Simulation summary

* polar Pca2_1 Hf0.5Zr0.5O2(111) slab between the (0001) faces of two ruthenium electrodes shorted together, 6 cation planes thick, ordered alloy, hcp Ru strained to fit the film, abrupt single-domain model, polarization counted from cubic fluorite, with La in place of all the outermost cations and 1/2 O removed for each outermost cation at its top interface: PBEsol with a finer k-mesh on r²SCAN+rVV10 geometries (remark: not checked against measurements) net energy change on reversing the polarization from down to up -0.16 J m-2
* a shorted capacitor of tetragonal (P4mm) BaTiO3 (001) between RuO2-ended SrRuO3(001) electrodes, 17 cation planes thick, ending in BaO, cubic perovskite SrRuO3 strained to fit the film, abrupt single-domain model, with Ca in place of all the outermost cations at its top interface: PBEsol on r²SCAN+rVV10 geometries (remark: not checked against measurements) net energy change on reversing the polarization from down to up -0.02 J m-2